RPBE on r2SCAN+rVV10 geometries predicts that a single Fe atom on free-standing graphene with a double vacancy in its 555-777 reconstruction (remark: the same calculation in r2SCAN+rVV10 missed its lab check) has an E_sheet + E_free atom − E_sheet+atom at the most stable site of 1.38 eV, a transition-state energy relative to the isolated atom, for passage through the sheet of 0.81 eV, a lowest-energy-site energy with respect to an adatom on the pristine monolayer of -1.40 eV and a ΔETS for passing through the sheet (ref. adatom on pristine sheet) of 0.78 eV. B3LYP-D4/C-PCM predicts that the aqueous reaction of the NH2O⁻ ion with B(OH)2-OSi(OH)3 (a model cluster for borosilicate glass) that breaks the B–O bond (associative pathway, 3 additional explicit waters, etchant concentration 1 mol/L) (remark: this method missed its lab check) has a ΔG at 25 °C from the lower to the upper of the two points defining the ωB97M-V barrier of 43.1 kJ mol⁻¹. optB86b-vdW predicts that a bilayer of α-In2Se3-type In2S3 (fourfold side down) sliding from AbBcA BaAcB to AbBcA CbBaC stacking (stacking listed bottom to top, anions in uppercase) (remark: not checked against measurements; rough, as the gap is nearly or fully closed; a layer's own planes slip at some shifts, so it may keep its form only by symmetry; sensitive to the choice of valence shells; a change to the β form may be easier than sliding) has a sliding barrier (out of AbBcA BaAcB stacking) of 21.37 meV per unit cell, a sliding barrier per area (out of AbBcA BaAcB stacking) of 1.638 meV/Å² and a sliding barrier (out of AbBcA CbBaC stacking) of 21.03 meV per unit cell. r2SCAN+rVV10 predicts that the etch step (*O)3Si(OH) + COF2(g) → (*O)3SiF + COF(OH)(g) (COF2 replacing OH) on OH-covered amorphous SiO2 (4.1 nm⁻²) (site with one Si atom initially bonded to four O atoms (1.59, 1.61, 1.64, 1.65 Å), 1.45 nm² surface cell) (remark: one patch of a glass that a learned potential made; one site of one small amorphous model; the surface is metastable, as it has a lower form) has a r(Si-F) at the TS, bond formed of 1.93 Å, a r(O-C) at the TS, bond formed of 1.46 Å, an interatomic F-C distance in the activated complex (bond cleaved by the reaction) of 1.73 Å, an interatomic Si-O distance in the activated complex (bond cleaved by the reaction) of 1.72 Å and a lower bound on the imaginary-mode wavenumber of the transition state of 218 1/cm. rev-vdW-DF2 gives Ru(C2H5)Cl(CO)3 adsorbed on Ru(0001) (remark: a ligand is bound by another atom than usual) a d_Ru–O of the adsorbed species of 2.31 Å and a d_Ru–Cl of the adsorbed species of 2.53 Å. transition-state theory on optB88-vdW//r2SCAN+rVV10 predicts that tricarbonyl(1,3-cyclohexadiene)ruthenium adsorbed on amorphous Si3N4 surface with 4.3 NH2 nm⁻² and 4.3 NH nm⁻² (in-plane cell area 1.16 nm²) (remark: not checked against measurements; one patch of a glass that a learned potential made; the slab has a lower form) has an Arrhenius activation energy Ea,des for desorption of the intact molecule, T = 250 °C of 0.81 eV, a log10 of the first-order rate constant for molecular desorption in s⁻¹ at 150 °C of 8.1, a log10 of the first-order rate constant for molecular desorption in s⁻¹ at 250 °C of 10.0, a log10 of the first-order rate constant for molecular desorption in s⁻¹ at 350 °C of 11.2 and a log10 of the first-order rate constant for molecular desorption in s⁻¹ at 450 °C of 12.1. DFT (r2SCAN) gives rock-salt tin arsenide (Fm-3m) (remark: not checked against measurements) a specific Sharvin conductance, (001) plane of 0.689 ×10¹⁵ S/m², a specific Sharvin conductance, (110) plane of 0.792 ×10¹⁵ S/m², a specific Sharvin conductance, (111) plane of 0.838 ×10¹⁵ S/m² and a direction-averaged specific Sharvin conductance of 0.779 ×10¹⁵ S/m². ωB97M-V/C-PCM//B3LYP-D4 gives the aqueous cleavage of the Ge-Si bond of GeH3-SiH3 (a cluster model of SiGe) by F⁻ (3 further explicit waters, etchant at 1 mol/L, direct path with no adduct) (remark: this method missed its lab check; no saddle was found, so a constrained structure stands in for it; in ωB97M-V/SMD it lies below a neighboring minimum, so is no barrier from that side) a Gibbs energy at 25 °C of transition state 1 (Ge–F formation with Ge–Si scission) with respect to the infinitely separated reactants of 154.7 kJ mol⁻¹ and a relative free energy of TS2 at 25 °C (Ge-O bond formation, separated reactants taken as zero) of 159.3 kJ mol⁻¹. a mean-field microkinetic model on optB88-vdW//rev-vdW-DF2 (worse than guessing on published processes) gives thermal ALD of CuAl2 on Al-terminated θ-CuAl2(001) from Cu(P(CH3)3)Cp, then AlH(CH3)2 (doses: 10 Pa for 2 s then 100 Pa for 10 s, with 5 s purges) (remark: this model missed its lab check; the precursor already loosens a ligand as it lands; the model has no sink for the precursor's carbon, so any that stays limits growth; saturation is unsure, as dense layers rebuild the surface; unlimited, CVD-like growth from an endless supply of gas, off the film's composition, with solid C favoured; the amount may depend on the film's assumed reach; the co-reactant alone keeps depositing its own metal) a net Al growth per cycle at 400 °C of 1.5e+06 atoms/nm² and a net Cu growth per cycle at 400 °C of 32 atoms/nm². one-shot HSE06 on r2SCAN+rVV10 orbitals and geometries predicts that a free-standing (010) film of 5 cation layers cut from antipolar orthorhombic (Pbca) Hf0.5Zr0.5O2 (indexed on a 10.0 × 5.2 × 5.1 Å cell, Hf and Zr in alternate planes, bare) (remark: not checked against measurements; the k-mesh can miss a band edge) has a χ (from bulk CBM, face with higher E_vac) of 4.14 eV and an electron affinity χ of the lower-E_vac face, referenced to the bulk conduction band minimum of 3.26 eV. PBEsol on r2SCAN geometries gives W on Ru's site in amorphous Ru72B28 (mean over sites) (remark: not checked against measurements; a learned potential made the glass) a substitutional formation energy referenced to bulk W and bulk Ru of -0.24 eV. r2SCAN+rVV10 gives the reaction N(g) → N(surface) on initially bare Ni(100), after adsorbing 4.2 N per nm² (0.96 nm² cell) (remark: this method missed its lab check; its electronic state is in doubt) a coverage-averaged reaction energy, 0 → this coverage of -5.98 eV. r2SCAN+rVV10//rev-vdW-DF2 predicts that CH3N(CH2)CH2(ads) → CH3NCH2(ads) + CH2(ads) on mixed-terminated (Al/Sc) Al3Sc(111) (remark: the same calculation in rev-vdW-DF2 missed its lab check) has an Ea from the adsorbed reactant of 1.24 eV. LAK ΔSCF on r2SCAN geometries predicts that an O atom (neighbours Ga at 1.84 Å (which has 4 O), Ga at 1.87 Å (4 O), Ga at 1.88 Å (4 O); 2.75 Å from the defect) at interstitial H (charge -1; as H on metal; nearest metals Ga at 1.8 Å, Zn at 1.9 Å, In at 2.0 Å, Ga at 3.3 Å and Zn at 3.7 Å) in amorphous In-Ga-Zn oxide (In:Ga:Zn = 2:2:1) (remark: not checked against measurements; a learned potential made the glass; usually not the lowest form at this charge; without the cell's charged background, about 0.2 eV higher per unit of positive charge) has a ΔBE(O 1s) relative to the O mean in the defect-free film of 0.80 eV. hybrid DFT (HSE06) predicts that a carbon-for-oxygen substitution in baddeleyite-type hafnium oxide (3-fold Hf-coordinated O site, mean distance 2.08 Å, total magnetic moment 1 μB for q = +1 and 0 μB for q = 0, metastable configuration for q = 0) (remark: it has rearranged away from the named sites; one charge is never the lowest (negative U)) has a (+/0) level relative to the valence band maximum of 3.41 eV and a donor ionization energy (+/0) of 2.31 eV. harmonic transition-state theory on r2SCAN+rVV10//rev-vdW-DF2 predicts that the reaction SiH2Br* → SiH2* + Br* on Si-terminated hexagonal MoSi2(10-11) (remark: the same calculation in rev-vdW-DF2 missed its lab check on barriers; the surface itself rearranges) has a base-10 logarithm of the per-site reverse rate constant in s⁻¹ at 300 °C and unit coverages of 4.7.